Calculated properties

YZn5 [#191] was studied in DFT (r2SCAN), where its formation enthalpy equals -0.3 eV per atom.